BaO3Sr3 in R3m by vdW-DF-C09 → volume per atom 27 Å³/atom